First-principles data

We ran PBEsol on the neutral point defect V(Tl) (site 2 of 2) in FrTl2In (P2_1/m, no. 11) (supercell of 32 atoms) and found that its electronic density of states near the Fermi level (within about 0.4 eV) is 0.487 states/eV per atom. When Ca2Rh (Fm-3m, no. 225) is calculated with HSEsol, the electronic density of states near the Fermi level (within about 0.2 eV) is 0.635 states/eV per atom and the average vF is 5.001 10⁵ m/s. We ran HISS on TiIr2RhAl4 (R-3m, no. 166) (remark: not the ground state) and found that its net magnetization is 0.2 μ_B/atom. When Zr3PdPtNiAl3 (P-6, no. 174) is calculated with HSE06, the computed E_gap is 0.0 eV. When YScSb (P4/nmm, no. 129) is calculated with LDA, the computed E_gap is 0.0 eV. When boron phosphide (P4_2/mnm, no. 136) is calculated with HSE06, the computed E_gap is 1.1 eV. As measured, BP (zinc blende, F-43m) has a band gap of 2.0 eV. When Sn3Te2S2 (C2/m, no. 12) is calculated with HSE06, the electronic density of states near the Fermi level (within about 0.2 eV) is 0.329 states/eV per atom. We ran HSE06+D3 on a freestanding sheet of Li2HfBr6 (P-31m, no. 162) (2L) and found that its energy of cleavage is 0.1 J/m2. When the (100) face of Ti2NbAl5 (I4/mmm, no. 139) (9.8 Å thick film) is calculated with r2SCAN, the surface energy per unit area is 1.8 J/m2. We ran HSE06 on the (10-11) face of Mg2Rh3Ge2 (R-3m, no. 166) (7.2 Å thick film) and found that its E_vac − EF is 4.3 eV. When the (010) surface of LaCoC2 (Amm2) (11.3 Å film) is calculated with r2SCAN, the E_vac − EF is 3.1 eV. When the point defect Mn(Cu) (site 2 of 2) in Rb2Cu2TiTe4 (C222, no. 21) (substituted fraction x = 1/8) is calculated with PBE0 (remark: doubtful), the computed width of the largest electronic gap close to EF is 0.981 eV. We ran HSE12 on the neutral point defect O(i) in AuCu2Sn3 (P-3m1, no. 164) (supercell of 36 atoms) and found that its electronic density of states near the Fermi level (within about 0.4 eV) is 0.275 states/eV per atom. We ran r2SCAN on the (110) face of rock salt zinc oxide (7.6 Å thick film) (remark: doubtful: the gap is so narrow that the bands may be crossed or inverted) and found that its computed E_gap is 0.0 eV. Measurements on bulk ZnO (P63mc) find a band gap of 3.2 eV (bulk). We ran optB86b-vdW on Sn2HgBi2 (P4/mbm) and found that its electronic density of states near the Fermi level (within about 0.2 eV) is 0.481 states/eV per atom. We ran r2SCAN on Cr substituting for Ga in rhombohedral LaGaO3 (R-3c) (1 in 8) and found that its net spin magnetic moment per cell is 3 Bohr magnetons and its max. atomic spin moment ms is 2.511 Bohr magnetons. When the (010) surface of CaAl2O4 (P21/m) (7.5 Å film) is calculated with r2SCAN, the surface energy per unit area is 1.1 J/m2. When a thin (10-10)-oriented layer of Mn2AlO6 (thickness ≈ 8 Å, indices referred to the ordered cell) is calculated with PBEsol, the net magnetization is 0.6 μ_B/atom. When ScHf2B6 (P-31m, no. 162) is calculated with PBEsol, the electronic density of states near the Fermi level (within about 0.4 eV) is 0.167 states/eV per atom. When Pt substituting for Pd in Fe2RhPd (P4/mmm) (1 in 8) is calculated with r2SCAN (remark: doubtful: it includes the strain energy of another functional's geometry), the substitution energy E_sub is -0.5 eV. We ran r2SCAN on a neutral Lu vacancy in LuCrO4 (I41/amd) (36-atom cell) and found that its electronic density of states near the Fermi level (within about 0.4 eV) is 0.320 states/eV per atom, its spin polarisation of the electronic states near the Fermi level is 64.37 %, its net spin magnetic moment per cell is 3 Bohr magnetons and its max. atomic spin moment ms is 1.134 Bohr magnetons. When Te5S (P1, no. 1) is calculated with PET-OMAD-S+D3(BJ) (machine-learned potential), the mean atomic volume is 28 Å3/atom. When the neutral point defect Zn(Bi) in Sc6ZnBi2 (P-62m, no. 189) (supercell of 27 atoms) is calculated with mBEEF, the electronic density of states near the Fermi level (within about 0.4 eV) is 1.255 states/eV per atom. We ran LDA on the (10-10) surface of K2Pb2Ge2O7 (P-3) (10.0 Å film) (remark: doubtful: it includes the strain energy of another functional's geometry) and found that its surface energy per unit area is 0.7 J/m2.